r²SCAN predicts that the (112̄0) facet of NbTaN (P3̄m1) (slab thickness = 9.3 Å) has a surface energy of 2.79 J/m2.

HSE06 gives substitutional zirconium on the niobium site (Zr_Nb) in A15 AuNb₃ (1 in every 24 substituted) a density of states within about 0.4 eV of the Fermi energy of 0.918 states/eV per atom.

PBEsol gives In₂Au₆Pd (C2/m) a mean atomic volume of 17.4 Å3/atom.

PET-OMat-S (machine-learned potential) gives substitutional iron on the tantalum site (Fe_Ta) (next to 5 Se and 1 Te) in W₂Ta₂Se₇Te (Pm) (1 in every 4 substituted) (remark: doubtful: it includes the strain energy of another functional's geometry) a substitutional energy of 1.99 eV.

PBEsol predicts that substitutional tantalum on the titanium site (Ta_Ti) in GaTi₂N MAX phase (1 in every 16 substituted) has a substitutional energy of 1.04 eV.

HSE06 gives a neutral nitrogen monovacancy (V_N) (site 3 of 6) in NbTi₄ZrN₆ (P3m1) (supercell size: 48 atoms, reference: pure elements) (remark: doubtful: it includes the strain energy of another functional's geometry) a defect formation energy of 2.64 eV.

HSE06+D3(BJ) gives a neutral tantalum monovacancy (V_Ta) in TaHf₂S₂Se₄ (P3m1) (supercell size: 36 atoms, reference: pure elements) (remark: doubtful: it includes the strain energy of another functional's geometry) a defect formation energy of 3.44 eV.

LDA gives the (112̄0) facet of Ca₄S₃ (R3̄m) (slab thickness = 9.9 Å) a vacuum work function of 2.11 eV.

MACE-MPA-0 (machine-learned potential) gives PtCuMo₆ (Pm3̄) a formation energy from the elements of 0.01 eV/atom.

PBEsol predicts that a neutral La-on-Sc antisite in La2Sc2Ge2N (I4/mmm) (35-atom cell, from the pure elements) has a defect formation energy of 1.89 eV.

LDA predicts that IrTiSi (Pnma) has a density of states within about 0.4 eV of the Fermi energy of 0.651 states/eV per atom.

HSE06 predicts that the (001) facet of PtCo (I4₁/amd) (slab thickness = 9.4 Å) (remark: doubtful: the cells may be in different spin or electronic states, so their differences needn't come from the stated change) has a density of states within about 0.2 eV of the Fermi energy of 0.372 states/eV per atom, a spin polarization P close to the Fermi level of -56.11 % and a maximum site-projected spin moment of 2.437 μ_B.

PET-MAD-S 1.6 (machine-learned potential) predicts that the (0001) facet of Ru (R3̄m) (slab thickness = 10.7 Å) has a surface energy of 2.60 J/m2.

PBEsol+DMFT predicts that a neutral rhodium monovacancy (V_Rh) (next to 2 Cr and 10 Rh) in Rh₇Cr (Fm3̄m) (32-atom supercell) (remark: doubtful: differences from other cells or methods may come from unequal k-meshes, smearings or other settings) has a largest long-lived d-shell local moment in the paramagnetic state of 2.417 μ_B and a maximum short-time (τ = 0) d-shell moment of 3.064 μ_B.

HSE06 gives the (100) facet of Pd₆Pt₂V (Fmmm) (slab thickness = 7.7 Å) a computed electronic band gap of 0.00 eV.

GAM predicts that substitutional indium on the germanium site (In_Ge) in SnIr₂LaGe (P4/nmm) (1 in every 8 substituted) has a density of states within about 0.4 eV of the Fermi energy of 0.682 states/eV per atom.